Task: estimate the r2SCAN meta-GGA result for BaRhAsO6 [P312].
Answer: As 4p orbital occupancy per atom 1.1, As 4p-band center vs. VBM (occupied states) -5.75 eV, O 2p orbital occupancy per atom 4.9 and O 2p-band center vs. VBM (occupied states) -3.18 eV

Q: What does r²SCAN shifted to the HSE06 gap + spin-orbit coupling give for ZnIn2Te4 (zinc indium telluride) [I-42m]?
A: The refractive index n (λ → ∞) is 2.95, the ε_inf is 8.69, the n at 589 nm is 3.43, the optical birefringence (λ → ∞) is 0.057, the birefringence at 589 nm is 0.185 and the direct optical absorption onset E_onset at 1 μm⁻¹ is 1.34 eV.

Q: What does r2SCAN meta-GGA give for AgBiPtS3 [P212121]?
A: The band gap pressure coefficient is 39.7 meV/GPa, the calculated band gap volume deformation potential is -1.56 eV and the bulk modulus (K) is 39.2 GPa.

Task: estimate the r2SCAN meta-GGA result for Zr2Co2Al [Cmmm].
Answer: volume 17 A^3/atom

Q: What does r²SCAN+rVV10 give for Cs3Am2Cl8 [P-1]?
A: The total magnetic moment per atom is 1.0 Bohr magnetons per atom.

Q: What does r2SCAN meta-GGA give for ScAu6In [C2/m]?
A: The C46 is -5.0 GPa.

Q: What does r2SCAN meta-GGA give for NbRhIrIn [I-4m2]?
A: The imaginary part of the interband dielectric function at 0.5 eV is 47, the imaginary part of the interband dielectric function at 0.75 eV is 33, the imaginary part of the interband dielectric function at 1 eV is 30, the imaginary part of the interband dielectric function at 1.25 eV is 27, the imaginary part of the interband dielectric function at 1.5 eV is 23 and the imaginary part of the interband dielectric function at 2 eV is 25.

Task: estimate the r2SCAN meta-GGA result for Mg3AuGa3Ge2 [P-62m].
Answer: ratio of absorption cross-section to particle volume for a small sphere suspended in water at wavelengths of 400 to 700 nm 7.9 μm²/μm³ and ratio of absorption cross-section to particle volume for a small sphere suspended in water at wavelengths of 700 to 1350 nm 3.2 μm²/μm³

Q: What does r2SCAN meta-GGA give for LiMgInCl6 [P-31c]?
A: The valence-band hole effective mass within the ab plane is 22 m0 and the hole mass parallel to the c-axis is 1.5 m0.

Task: estimate the r²SCAN+rVV10 result for C6H4Br2S [P21/c].
Answer: band gap pressure coefficient -116 meV/GPa, calculated band gap volume deformation potential 1.28 eV, calculated derivative of the smallest direct gap with respect to ln V 1.25 eV and bulk modulus (K) 11.1 GPa

Q: What does r2SCAN meta-GGA give for Ca2Zn3Al5 [Ibam]?
A: The ρλ product along the least favorable axis is 25.6 ×10⁻¹⁶ Ω m².

Q: What does r2SCAN meta-GGA give for Sr3AuAl3Ge2 [P-62m]?
A: The heat of formation is -0.6 eV/atom.

Task: estimate the r2SCAN meta-GGA result for La3TcO6(BO3) [P63].
Answer: CBM effective mass 15.00 m0

Q: What does r2SCAN meta-GGA give for Hf (hafnium) [Fm-3m]?
A: The plasma frequency ω_p is 6.12 eV, the root mean square (RMS) electron velocity on the Fermi surface is 4.92 ×10⁵ m/s and the product of electrical resistivity ρ and carrier mean free path λ is 6.76 ×10⁻¹⁶ Ω m².

Q: What does r2SCAN meta-GGA give for La2ZrFe9 [R-3m]?
A: The total magnetic moment per atom is 1.7 Bohr magnetons per atom.

Task: estimate the r2SCAN meta-GGA result for Tb3Co3Ga [Cmcm] (remark: 4f levels left out).
Answer: calculated energy band gap 0.0 eV

Q: What does r²SCAN+rVV10 give for Ag2HgTeBr2 [Cmc21]?
A: The ΔE_hull is 33 meV/atom, the crystal binding energy relative to isolated atoms is 2.43 eV/atom, the crystal density is 6.97 g cm⁻³ and the energy of formation including the spin-orbit interaction is -0.332 eV/atom.

Q: What does r²SCAN+rVV10 give for C12H10Cl2Cu2N2 [P21/c]?
A: The Bader partial charge averaged over N sites is -1.31 e, the Bader partial charge averaged over H sites is 0.08 e, the Bader partial charge averaged over Cu sites is 0.66 e, the Bader partial charge averaged over C sites is 0.16 e and the Bader partial charge averaged over Cl sites is -0.67 e.

Q: What does r2SCAN meta-GGA give for Ti4Ni3Cu [P2]?
A: The Bader partial charge averaged over Ti sites is 1.28 e, the Bader partial charge averaged over Ni sites is -1.33 e and the Bader partial charge averaged over Cu sites is -1.12 e.

Task: estimate the r2SCAN meta-GGA result for CrPa2O7 [R-3m].
Answer: μ_0M_s 0.19 T and spin polarisation at the Fermi level 100 %

Task: estimate the r²SCAN+U result for RbNi2F6 [Fd-3m].
Answer: real permittivity ε′ at 633 nm 1.2 and imaginary permittivity ε″ at 633 nm 0.33

Task: estimate the r2SCAN meta-GGA result for BaAg2 [I41/amd].
Answer: reflectance at 450 nm 50 %, reflectance at 550 nm 68 %, reflectance at 633 nm 67 % and reflectance at 650 nm 66 %

Task: estimate the r2SCAN meta-GGA result for PtAuSn2 [P-3m1].
Answer: ratio of absorption cross-section to particle volume for a small sphere suspended in water at wavelengths of 400 to 700 nm 17 μm²/μm³ and ratio of absorption cross-section to particle volume for a small sphere suspended in water at wavelengths of 700 to 1350 nm 4.5 μm²/μm³

Task: estimate the r2SCAN meta-GGA result for WRu4Ga3 [R-3m].
Answer: lightness (L*) 78, colour parameter a* -1, b* -1 and C* value in CIELAB color space 2